Calculated properties

[HSE06 hybrid DFT] Pca2_1 HfO2:(Y,Sc) with 3.12% Y and 3.12% Sc on the cation sublattice and 1.56% charge-compensating V_O on the O sublattice, relaxed lattice parameters and positions (zero stress), one Hf30YScO63 SQS, no configurational averaging: tr(ε^S)/3 (static, relative) = 20.6, ε_a at fixed strain (static, long axis) = 18.2, strain-clamped static dielectric constant ε_bb = 21.9, clamped static relative permittivity along the polar axis c = 21.7
[DFT-LDA] TiO2 (anatase, 12 f.u.) with 2 of the Ti sites occupied by Ga and 1 of the O sites vacant, energetically most favorable arrangement found, stress-free cell (C2/m), referred to ideal anatase axes with a ≤ b, mechanically clamped single-domain response at 0 K (remark: the same calculation in r2SCAN+rVV10 missed its lab check): mean zero-frequency dielectric permittivity ε(0) = 29.3, static dielectric constant along a = 31.4, static dielectric tensor component ε_bb = 35.6, c-axis static dielectric constant = 21.0
[GGA-PBEsol] periodic stack of TiO2 and SnO2 (001) layers sharing one rutile lattice, 7 and 1 cation planes in turn, stress-free, space group Pmna, the ideal rutile cell's axes a ≤ b, single domain at 0 K and fixed strain (remark: the same calculation in r2SCAN+rVV10 missed its lab check; undoped rutile TiO2 comes out much too soft): mean zero-frequency dielectric permittivity ε(0) = 222, static dielectric constant along the stacking direction = 264, static dielectric constant along a = 200, static dielectric tensor component ε_bb = 200, c-axis static dielectric constant = 264
[DFT-LDA] anatase TiO2 with 1 Hf for Ti in 8 formula units, (101) film at -2% biaxial strain, space group Cm, the ideal anatase cell's axes, single domain at 0 K and fixed strain (remark: the same calculation in r2SCAN+rVV10 missed its lab check): mean zero-frequency dielectric permittivity ε(0) = 41.0, out-of-plane static κ = 61.5, static dielectric constant along a = 60.3, static dielectric tensor component ε_bb = 38.9, c-axis static dielectric constant = 23.7
[r²SCAN+rVV10] Hf0.25Zr0.75O2:Ge (Pca2₁, Ge on 6.25% of cation sites), relaxed lattice parameters and positions (zero stress), one Zr23Hf7Ge2O64 SQS, no configurational averaging: tr(ε^S)/3 (static, relative) = 25.7, ε_a at fixed strain (static, long axis) = 20.1, strain-clamped static dielectric constant ε_bb = 28.3, clamped static relative permittivity along the polar axis c = 28.9
[GGA-PBEsol] rutile TiO2 with 2 Mg for Ti and 4 Ta for Ti in 12 formula units, lowest arrangement found, stress-free, space group Cmmm, the ideal rutile cell's axes a ≤ b, single domain at 0 K and fixed strain (remark: the same calculation in r2SCAN+rVV10 missed its lab check; undoped rutile TiO2 comes out much too soft): mean zero-frequency dielectric permittivity ε(0) = 191, static dielectric constant along a = 211, static dielectric tensor component ε_bb = 211, c-axis static dielectric constant = 150
[r²SCAN+rVV10] polar orthorhombic (Pca21) HfO2 with Y on 6.25% of the cation sites, Si on 3.12% of the cation sites and compensating vacancies on 1.56% of the O sites, stress-free, one quasi-random Hf29Y2SiO63 cell: tr(ε^S)/3 (static, relative) = 21.5, ε_a at fixed strain (static, long axis) = 18.7, strain-clamped static dielectric constant ε_bb = 22.8, clamped static relative permittivity along the polar axis c = 23.1
[GGA-PBEsol] t-HfO2:Y (P42/nmc) with 6.25% Y on the cation sublattice and 1.56% charge-compensating V_O on the O sublattice, polar-phase (001) in-plane lattice, ε_∥ = -1%, this phase in its lowest-energy epitaxial orientation, single quasirandom Hf30Y2O63 supercell (remark: the same calculation in r2SCAN+rVV10 missed its lab check; functionals disagree widely): tr(ε^S)/3 (static, relative) = 61.1, strain-clamped static relative permittivity normal to the film, fourfold axis perpendicular to the film normal = 82.0, lowest principal static dielectric constant at constant strain = 20.6, intermediate principal component of the static permittivity tensor (clamped) = 54.7, largest eigenvalue of the static dielectric tensor at fixed strain = 108.0
[GGA-PBEsol] m-phase Hf0.5Zr0.5O2 (P21/c), uncompensated V_O site fraction 1.56%, polar-phase (001) in-plane lattice, ε_∥ = +2%, this phase in its lowest-energy epitaxial orientation, single quasirandom Hf16Zr16O63 supercell (remark: not checked against measurements): tr(ε^S)/3 (static, relative) = 19.2, clamped static ε_⊥ with the long axis and the twofold axis in-plane = 22.2, one third of the trace of the optical dielectric tensor = 5.30, lowest principal static dielectric constant at constant strain = 16.1, intermediate principal component of the static permittivity tensor (clamped) = 19.4, largest eigenvalue of the static dielectric tensor at fixed strain = 22.2
[GGA-PBEsol] polar orthorhombic (Pca21) Hf0.5Zr0.5O2 with Tm on 18.8% of the cation sites and compensating vacancies on 4.69% of the O sites, stress-free, one quasi-random Hf13Zr13Tm6O61 cell (remark: the polar phase is strongly distorted): tr(ε^S)/3 (static, relative) = 26.0, ε_a at fixed strain (static, long axis) = 22.3, strain-clamped static dielectric constant ε_bb = 26.0, clamped static relative permittivity along the polar axis c = 29.8
[r²SCAN+rVV10 with PBEsol's Born charges and ε∞] rutile TiO2, (111) film strained to take up 25% of its lattice mismatch with RuO2, single-domain C2/m phase, ideal rutile frame with a ≤ b, at 0 K and constant strain (remark: this method missed its lab check; its symmetry isn't settled; undoped rutile TiO2 comes out much too soft): mean zero-frequency dielectric permittivity ε(0) = 288, out-of-plane static κ = 338, static dielectric constant along a = 233, static dielectric tensor component ε_bb = 233, c-axis static dielectric constant = 399
[r²SCAN+rVV10] tetragonal (P42/nmc) HfO2 with W on 6.25% of the cation sites and compensating vacancies on 3.12% of the cation sites, stress-free, one quasi-random Hf29W2O64 cell (remark: this method missed its lab check; the tetragonal cell is distorted, and is tetragonal only on average; the cell is held, and may deform if free): tr(ε^S)/3 (static, relative) = 31.8, lowest principal static dielectric constant at constant strain = 21.2, intermediate principal component of the static permittivity tensor (clamped) = 31.2, largest eigenvalue of the static dielectric tensor at fixed strain = 42.8